First-principles data

We ran hybrid DFT (HSE06) on a nearest-neighbor Zr_Si–C_O pair in low quartz (silica) (remark: C_O–Zr_Si(-1) has rearranged away from the named sites; C_O–Zr_Si(-2) has rearranged away from the named sites) and found that its transition level above valence band (-1/-2) is 4.94 eV and its transition level below conduction band (-1/-2) is 2.84 eV.
When La on Hf's site next to Zr on Hf's site in HfO2 (Pca21) is calculated with PBE0 (remark: the host may rearrange around La_Hf–Zr_Hf(+1); the host may rearrange around La_Hf–Zr_Hf(+2)), the transition level above valence band (+2/+1) is 0.78 eV.
When Al on Ga's site next to interstitial Ga in beta-Ga2O3 (C2/m) is calculated with hybrid DFT (HSE06), the transition level above valence band (+3/+1) is 3.63 eV and the transition level below conduction band (+3/+1) is 0.55 eV.
We ran hybrid DFT (HSE06) on the point defect P_N in triclinic ordered Na0.5Li0.5BNH5 (P-1) (2i Wyckoff site with reduced coordinates (0.11, 0.76, 0.14)) and found that its transition level above valence band (+2/0) is 1.62 eV and its transition level below conduction band (+2/0) is 3.94 eV.
When the point defect Cl_O in hafnon (hafnium silicate) is calculated with r2SCAN with HSE06 band edges, the transition level above valence band (+1/-1) is 5.03 eV and the transition level below conduction band (+1/-1) is 2.21 eV.
We ran DD-RSH-CAM on the point defect Cl_Se in ternary skutterudite Rh2Ge3Se3 (R-3) (18f site at (0.02, 0.19, 0.33)) and found that its transition level above valence band (+1/0) is 0.84 eV and its transition level below conduction band (+1/0) is 0.04 eV.
When the point defect N_S in kesterite copper zinc germanium sulfide is calculated with DD-RSH-CAM, the transition level above valence band (0/-1) is 1.16 eV and the transition level below conduction band (0/-1) is 1.26 eV.
When the point defect N_S in triclinic Lu5GaS9 (P-1) (2i Wyckoff site with reduced coordinates (0.48, 0.33, 0.04)) is calculated with r2SCAN with HSE06 band edges, the transition level above valence band (0/-1) is 0.33 eV and the transition level below conduction band (0/-1) is 2.43 eV.